First-principles data

orthorhombic titanium disilicide (Fddd, orthorhombic), migration of the boron interstitial, with a the shortest axis and c the longest, at the highest saddle for diffusion within the (001) plane, B next to 3 Si and 1 Ti, host Si displaced off the lattice sites | r2SCAN | shortest B-Si distance 1.93 Å | shortest B-Ti distance 2.22 Å | distance of B from the nearest ideal Si site (a vacated one) 0.67 Å | length of B's hop 2.40 Å